Simulation summary

gaseous SiH3CH2SiH2Me, name: 1,3-disilabutane by binary-encounter-Bethe (BEB) theory on Hartree-Fock orbitals with an ωB97M-V threshold (remark: not checked against measurements) → electron-impact ionisation rate coefficient for Maxwellian electrons at kT = 2 eV 2.2e-16 m³/s, electron-impact ionisation rate coefficient for Maxwellian electrons at kT = 3 eV 2.3e-15 m³/s, electron-impact ionisation rate coefficient for Maxwellian electrons at kT = 5 eV 1.7e-14 m³/s, electron-impact ionisation rate coefficient for Maxwellian electrons at kT = 10 eV 9.5e-14 m³/s
clean tungsten (110) surface, reaction Hf(NMe2)4 → Hf(NMe2)3* + NMe2* (Hf(NMe2)4 = tetrakis(dimethylamido)hafnium) at a full inhibitor layer of hexanethiol (bound by HexSH → C6H13S* + ½ H2; 6.1 per nm²), 1.48 nm² periodic slab model by rev-vdW-DF2//r²SCAN+rVV10 (remark: not checked against measurements; from a constrained structure, not a true saddle; the inhibitors move aside, over an unknown barrier) → ΔE‡ relative to the separated reactants 12.91 eV, activation barrier from the adsorbed state 13.24 eV, transition-state destabilization by the inhibitor (positive if raised), inhibited minus uninhibited surface at their respective best sites 15.91 eV
H-terminated Ge(110) (one H per surface Ge atom), etch step (*Ge)(*GeH)2GeH + HBr(g) → (*Ge)(*GeH)GeHBr + *GeH2 (HBr breaking the Ge-Ge chain bond), lateral cell size: 1.36 nm² by r²SCAN+rVV10 (remark: its k-points omit Γ, so the gap may be too wide) → slab HOMO energy vs. vacuum before the reaction step -4.97 eV, E_LUMO (slab, before reaction, vs. vacuum) -2.84 eV
the gas-phase dissociative electron attachment e⁻ + Ge(SiH3) → Ge⁻ + SiH3 by r²SCAN-D4//ωB97X-D3(BJ) (remark: not checked against measurements) → reaction threshold energy from thermochemistry at 0 K 0.87 eV